Simulation summary

Formula	Symmetry	Method	Result
BaLaIn	P4/nmm	DFT-r2SCAN	mean Bader basin volume (Ba) 45.9 Å³; mean Bader basin volume (La) 30.7 Å³; mean Bader basin volume (In) 46.4 Å³
monoclinic Ra₂Ag₅CmS₆	C2/m	DFT-r2SCAN	mean Bader basin volume (Ag) 20.1 Å³; mean Bader basin volume (Ra) 29.8 Å³; mean Bader basin volume (Cm) 19.8 Å³; mean Bader basin volume (S) 26.6 Å³